DFT results

compound  symmetry  case  functional  remark  result  experimental value
TiRu2GeO8  Immm  -  r2SCAN  doubtful: it includes the strain energy of another functional's geometry  E_form -1.83 eV atom⁻¹  -
CdPbSSe  R3m  -  PBEsol  -  mean atomic volume 23.7 Å³/atom  -
GaScO3  R-3  -  PBEsol  -  E_form -2.74 eV atom⁻¹  -
MoSiC2  P63mc  neutral Si vacancy, 32-atom supercell, referenced to the pure elements  PBEsol  -  energy of formation 4.29 eV  -
ordered Sc0.8In0.2N  I4/mmm  -  PET-OMat-S (machine-learned potential)  -  Hill-averaged shear modulus GH 129.3 GPa; Hill-averaged Young's modulus 314.4 GPa; second-order elastic constant C11 382.6 GPa; second-order elastic constant C12 69.32 GPa; second-order elastic constant C13 110.8 GPa; second-order elastic constant C33 313.4 GPa  -
MgCd2S2Se  Cm  neutral Se vacancy, (11-20) biaxial strain ε = -2.4% (indexed on the ordered crystal's axes), 24 atoms per cell  PBEsol  -  mean outward relaxation of the nearest neighbours around the defect -0.332 angstrom; maximum host-atom displacement 0.600 angstrom  -
BSb  F-43m  (110) surface, 5.5 Å film  HSE03  -  theoretical band-gap energy 0.00 eV  -
NaLiAl2Si4O12  C2  -  SevenNet-0 (machine-learned potential)  -  polycrystalline transverse sound velocity 4.801 km/s; Debye temperature (elastic) 730.0 K  -
SnPtSe4  P2/m  free-standing 2D crystal, 2 layers thick  rev-vdW-DF2  -  conduction band minimum below the vacuum level 4.88 eV  -
ordered Sn0.5Ge0.5O2(100) surface  P-421m  9.3 Å thick  MS2  -  conduction band minimum below the vacuum level 6.45 eV  -
stannite Cu2MnSnS4  I-42m  Mg substituting for Cu, 25% Mg  HSEsol  -  net spin magnetic moment per cell 9.12 μB; maximum site-projected spin moment 4.353 μB  -
ordered ZrSi0.5Ge0.5(100) surface  Pmn21  7.6 Å thick  r²SCAN+D3(BJ)  -  average DOS within approximately ±0.2 eV of the Fermi level 0.428 states/eV per atom  -
zinc-blende InSb(110) surface  -  7.0 Å thick  PBE  -  theoretical direct gap Eg,dir 0.784 eV  bulk InSb (ZnS type, F-43m): band gap 0.17 eV (298 K)
CoPd(11-20) surface  R-3m  5.3 Å thick  MEAM (force field)  -  surface formation energy 2.03 J/m2  -
CdZnS2  P3m1  Br substituting for S (next to 1 Cd and 3 Zn), 1 in 18  r2SCAN  -  lattice constant a 4.012 angstrom; cell parameter along the c axis 6.624 angstrom; average of the 4 shortest interatomic distances from the doping site 2.795 angstrom; per-atom volume change ΔV/V0 3.096 %  -
ZnSiCS  R3m  free-standing 2D crystal, 3 layers thick  PBE+D4  doubtful  work function Φ 3.76 eV  -